Computed values

bare (001) surface of C54-TiSi2, surface Si atom (bonded to Si and 4 Ti, and to Mo of the adsorbate; 0.1 Å below the adsorbate-free surface's top heavy atom; one of 2 alike) beside intact adsorbed MoCl5, surface coverage 0.64 nm⁻² / r2SCAN on r2SCAN+rVV10 geometries (remark: the thin slab distorts; the surface is metastable, as it has a lower form; at best metastable, as a reacted form is lower) / ground-state partial charge on Si from Bader analysis: -0.36 e / q_Bader(Si) with the core hole (hole charge included): -0.99 e
clean Ni(111), Si atom (in SiH3; bonded to 3 H, and to 3 Ni of the surface) of the adsorbed product of the step SiH4 → SiH3* + H*, surface coverage 1.20 nm⁻² / r2SCAN on r2SCAN+rVV10 geometries (remark: the product may have lower forms) / ground-state partial charge on Si from Bader analysis: 1.82 e / q_Bader(Si) with the core hole (hole charge included): 0.56 e / Bader electrons gained by the adsorbate upon core-hole creation (overestimates the charge transfer): 1.33